* reaction Si2H6* → 2 SiH3* on Ni-terminated δ-Ni2Si(100) (axes b < a < c) precovered with 2.9 PF3 per nm², 1.05 nm² cell: optB88-vdW//rev-vdW-DF2 (remark: the same calculation in rev-vdW-DF2 missed its lab check on clean surfaces' barriers; the layer rearranges into a higher form than its reference, and a lower one may exist; it may split as it lands; the barrier may be too high, as the path starts above the reactants' lowest state; the saddle has no imaginary mode on a rigid slab; the barrier may be too low, as DFT didn't follow the whole path; an earlier saddle may be higher) activation energy (Ea) relative to the adsorbed reactant state 0.88 eV
* H loss from cyclo[C(CH3)(O)CHCHCHCH]* to the surface, giving cyclo[C(CH3)(O)CHCCHCH]* + H*, on Rh(100): optB88-vdW//rev-vdW-DF2 (remark: the same calculation in rev-vdW-DF2 missed its lab check) activation energy (Ea) relative to the adsorbed reactant state 1.00 eV
* decomposition of AlH(CH3)2* to Al(CH3)2* + H* over Al/Sc-terminated Al3Sc(111) in the presence of preadsorbed atomic iodine (5.2 atoms/nm²), 1.16 nm² cell: r2SCAN+rVV10//rev-vdW-DF2 (remark: the same calculation in rev-vdW-DF2 missed its lab check on clean surfaces' barriers; an adsorbed state may be short-lived) activation energy (Ea) relative to the adsorbed reactant state 0.07 eV
* decomposition of surface-bound SiH2I2 to surface-bound SiHI2 and H on Si-terminated CoSi2(111) bearing an EtCp precoverage of 3.4 per nm², 1.49 nm² cell: r2SCAN+rVV10//rev-vdW-DF2 (remark: the same calculation in rev-vdW-DF2 missed its lab check on clean surfaces' barriers; the layer has a lower arrangement that the search missed; the barrier may be too low, as DFT didn't follow the whole path) activation energy (Ea) relative to the adsorbed reactant state 1.89 eV, Ea,app (from the gas-phase reactant) 1.38 eV
* reaction Mo(cyclo[C(CH2)CHCHCHCHCH])(PhMe)* → Mo(PhMe)* + cyclo[C(CH2)CHCHCHCHCH]* on Mo(110) precovered with 9.1 O per nm², 1.75 nm² cell: r2SCAN+rVV10//rev-vdW-DF2 (remark: the same calculation in rev-vdW-DF2 missed its lab check on clean surfaces' barriers; the saddle has no imaginary mode on a rigid slab; the saddle is mainly another motion than the bond's breaking) activation energy (Ea) relative to the adsorbed reactant state 0.46 eV, reverse barrier height, Eb,rev, from products at infinite separation on the surface 1.27 eV
* reaction Cu(dmap)2* → Cu(dmap)* + dmap* on Al-terminated θ-CuAl2(001) precovered with 16.4 H per nm², 1.83 nm² cell, dmap: 1-dimethylamino-2-propoxide: optB88-vdW//rev-vdW-DF2 (remark: the same calculation in rev-vdW-DF2 missed its lab check on clean surfaces' barriers; the surface itself rearranges; a bond is so stretched that an adsorbate may be little more than its pieces; the layer rearranges into a higher form than its reference, and a lower one may exist; an adsorbed state may be short-lived; it may split as it lands; may include a further rebuilding of the surface; the top lies below the separated reactants or products) activation energy (Ea) relative to the adsorbed reactant state -0.01 eV
* dissociation of adsorbed SiBrCH3 into SiCH3* and Br* on Si-terminated Mo5Si3(110): RPBE//rev-vdW-DF2 activation energy (Ea) relative to the adsorbed reactant state 0.57 eV
* the reaction SiH3CH3* → SiH2CH3* + H* on Si-terminated NiSi2(111) precovered with 5.2 CH2CHCH2 per nm², 1.15 nm² cell: optB88-vdW//rev-vdW-DF2 (remark: the same calculation in rev-vdW-DF2 missed its lab check on clean surfaces' barriers; the surface itself rearranges; the layer has a lower arrangement that the search missed; the search may have missed a lower arrangement of the layer) activation energy (Ea) relative to the adsorbed reactant state 1.59 eV, reverse barrier height, Eb,rev, from products at infinite separation on the surface 1.89 eV
* reaction Ru(tmm)(CO)3* → Ru(CH2C(CH)CH2)(CO)3* + H* on Ru(10-15) precovered with 2.4 tmm per nm², 1.69 nm² cell, tmm: trimethylenemethane: optB88-vdW//rev-vdW-DF2 (remark: the same calculation in rev-vdW-DF2 missed its lab check on clean surfaces' barriers; a ligand is bound by another atom than usual; the barrier may be far too high, as the path may not begin at the reactant's lowest pose) activation energy (Ea) relative to the adsorbed reactant state 1.03 eV
* ligand dissociation step Al(CH3CH(CH2)CH3)F2_ads → AlF2_ads + CH3CH(CH2)CH3_ads on the Al-terminated Ni2Al3(10-11) slab: r2SCAN+rVV10//rev-vdW-DF2 (remark: the same calculation in rev-vdW-DF2 missed its lab check) activation energy (Ea) relative to the adsorbed reactant state 0.69 eV, Ea,app (from the gas-phase reactant) -2.00 eV
* reaction Ir(C2H4)2(acac)* → Ir(C2H4)2* + acac* on Ir(111) precovered with 11.2 Al per nm², 1.61 nm² cell, acac: acetylacetonate: RPBE//rev-vdW-DF2 (remark: the surface itself rearranges; an adsorbed state may be short-lived; the search may have missed a lower arrangement of the layer; DFT didn't follow the whole path) activation energy (Ea) relative to the adsorbed reactant state 0.22 eV
* CH3C(CH3)NH(ads) → CH3C(CH2)NH(ads) + H(ads) on HfN(100) with mixed Hf/N termination: rev-vdW-DF2 (remark: this method missed its lab check; the barrier may be far too high, as the path may not begin at the reactant's lowest pose) activation energy (Ea) relative to the adsorbed reactant state 1.00 eV, Ea,app (from the gas-phase reactant) -0.78 eV
* the reaction Si2Cl6* → 2 SiCl3* on Si-terminated C54-TiSi2(111) precovered with 3.7 N(CH3)2 per nm², 1.36 nm² cell: rev-vdW-DF2 (remark: this method missed its lab check on clean surfaces' barriers; only an estimate, as no saddle converged) activation energy (Ea) relative to the adsorbed reactant state 1.93 eV, Ea,app (from the gas-phase reactant) 1.45 eV
* the reaction cyclo[C(CH2)CHCHCHCH]* → cyclo[C(CH2)CCHCHCH]* + H* on Al-terminated D023-ZrAl3(110): r2SCAN+rVV10//rev-vdW-DF2 (remark: the same calculation in rev-vdW-DF2 missed its lab check) activation energy (Ea) relative to the adsorbed reactant state 1.28 eV, Ea,app (from the gas-phase reactant) -0.82 eV
* bond scission in SiCl2F* yielding SiClF* + Cl* on Si-terminated HfSi(210) (axes chosen so that b < c < a): r2SCAN+rVV10//rev-vdW-DF2 (remark: the same calculation in rev-vdW-DF2 missed its lab check) activation energy (Ea) relative to the adsorbed reactant state 0.14 eV
* reaction Al(dmap)I2* → Al(dmap)I* + I* on Al/Cu-terminated η2-CuAl(001) (axes b < c < a), dmap: 1-dimethylamino-2-propoxide: RPBE//rev-vdW-DF2 activation energy (Ea) relative to the adsorbed reactant state 0.36 eV, Ea,app (from the gas-phase reactant) -0.36 eV
* reaction NiCp(NO)* → Ni(cyclo[CCHCHCHCH])(NO)* + H* on Ni/Si-terminated NiSi(111) precovered with 1.9 (Cp) per nm², 1.54 nm² cell: rev-vdW-DF2 (remark: this method missed its lab check on clean surfaces' barriers) activation energy (Ea) relative to the adsorbed reactant state 1.42 eV, Ea,app (from the gas-phase reactant) -1.20 eV
* SiHCl3* scission to SiHCl2* + Cl* on Si-terminated IrSi (011) (axis convention b < a < c) precovered by 7.6 Si nm⁻², 1.57 nm² cell: r2SCAN+rVV10//rev-vdW-DF2 (remark: the same calculation in rev-vdW-DF2 missed its lab check on clean surfaces' barriers; the saddle is mainly another motion than the bond's breaking) activation energy (Ea) relative to the adsorbed reactant state 0.40 eV, Ea,app (from the gas-phase reactant) -0.07 eV
* reaction Al(N(CH3)2)3* → Al(N(CH3)2)2* + N(CH3)2* on Al-terminated RuAl(100) precovered with 2.5 (Cp) per nm², 1.61 nm² cell: RPBE//rev-vdW-DF2 (remark: the reactant is unbound in this method, so this means little; the top lies below the separated reactants or products) activation energy (Ea) relative to the adsorbed reactant state -0.06 eV
* reaction CoCp(CO)2* → Co(CO)2* + (Cp)* on Co/Si-terminated CoSi(100) precovered with 1.9 (Cp) per nm², 1.56 nm² cell: optB88-vdW//rev-vdW-DF2 (remark: the same calculation in rev-vdW-DF2 missed its lab check on clean surfaces' barriers; an adsorbed state may be short-lived; the barrier may be far too high, as the path may not begin at the reactant's lowest pose) activation energy (Ea) relative to the adsorbed reactant state 0.67 eV
* the reaction Si2H6* → SiH3SiH2* + H* on Si-terminated tetragonal MoSi2(112) precovered with 2.4 (CH3)3CN per nm², 1.65 nm² cell: rev-vdW-DF2 (remark: this method missed its lab check on clean surfaces' barriers) activation energy (Ea) relative to the adsorbed reactant state 0.77 eV, reverse barrier height, Eb,rev, from products at infinite separation on the surface 1.57 eV, Ea,app (from the gas-phase reactant) 0.43 eV
* the reaction cyclo[CH2CH2CH2CH2CH]* → cyclo[CH2CH2CH2CHCH]* + H* on Pt(111): optB88-vdW//rev-vdW-DF2 (remark: the same calculation in rev-vdW-DF2 missed its lab check) activation energy (Ea) relative to the adsorbed reactant state 0.60 eV
* reaction CH4* → CH3* + H* on Al-terminated γ-TiAl(110) precovered with 4.4 Al(CH3) per nm², 1.37 nm² cell: rev-vdW-DF2 (remark: this method missed its lab check on clean surfaces' barriers) activation energy (Ea) relative to the adsorbed reactant state 1.80 eV, reverse barrier height, Eb,rev, from products at infinite separation on the surface 1.22 eV, Ea,app (from the gas-phase reactant) 1.65 eV, coverage-induced shift of the transition-state energy from its clean-surface value, both relative to the gas phase 0.27 eV
* the reaction Si3H8* → SiH3SiH2* + SiH3* on Si-terminated tetragonal WSi2(112) precovered with 4.0 N(CH3)2 per nm², 1.24 nm² cell: optB88-vdW//rev-vdW-DF2 (remark: the same calculation in rev-vdW-DF2 missed its lab check on clean surfaces' barriers) activation energy (Ea) relative to the adsorbed reactant state 1.88 eV, reverse barrier height, Eb,rev, from products at infinite separation on the surface 2.48 eV, Ea,app (from the gas-phase reactant) 1.29 eV, coverage-induced shift of the transition-state energy from its clean-surface value, both relative to the gas phase 1.31 eV
* cyclo[CCCCCHCH]* → CCCHCHCC* on the Si/Ti-terminated (0001) surface of Ti5Si3: r2SCAN+rVV10//rev-vdW-DF2 (remark: the same calculation in rev-vdW-DF2 missed its lab check; run without spin, with rev-vdW-DF2's change with spin added; the program warned about an electronic state) activation energy (Ea) relative to the adsorbed reactant state 1.13 eV
* the reaction SiH3CH3* → CH3* + SiH3* on Si-terminated NbSi2(10-12) precovered with 13.7 Si per nm², 1.53 nm² cell: rev-vdW-DF2 (remark: this method missed its lab check on clean surfaces' barriers; the layer has a lower arrangement that the search missed) activation energy (Ea) relative to the adsorbed reactant state 1.60 eV, Ea,app (from the gas-phase reactant) 1.22 eV